{"formula": "ScHfVAl3", "sg": "R3m, no. 160", "xc": "r2SCAN", "mass per unit volume [g cm⁻³]": 5.55, "formation energy with respect to competing phases [meV atom⁻¹]": 16, "cohesion energy [eV per atom]": 4.77, "DOS at EF [per eV per atom]": 0.49}
{"formula": "LiCa2YMg2S6", "sg": "C2/m, no. 12", "xc": "r2SCAN+rVV10", "mass per unit volume [g cm⁻³]": 2.89, "formation energy with respect to competing phases [meV atom⁻¹]": 30, "cohesion energy [eV per atom]": 4.78}